Computed values

With PBEsol on HSE06 geometries, we obtain for the mean line of the regular Si atoms inside the Si in a stack of Si3N4 on Si(111) (remark: one small model of the interface; the frozen core made Si's shifts 12% too large in test molecules) a σ(ΔEB) over atoms for Si 2p (initial state) of 0.10 eV.
With PBEsol on HSE06 geometries, we obtain for the mean line of the regular Si atoms inside the amorphous SiO2 on the channel's upper face in a stack of HfO2-on-SiO2 dielectric stack on the (001) surface of silicon (remark: one small model of the interface; the frozen core made Si's shifts 12% too large in test molecules) a σ(ΔEB) over atoms for Si 2p (initial state) of 0.21 eV.
Calculations on the mean line of the regular Si atoms inside the amorphous SiO2 in a stack of nitrided SiO2 on 4H-SiC(11-20) with PBEsol on HSE06 geometries (remark: one small model of the interface; the frozen core made Si's shifts 12% too large in test molecules) yield a σ(ΔEB) over atoms for Si 2p (initial state) of 0.14 eV.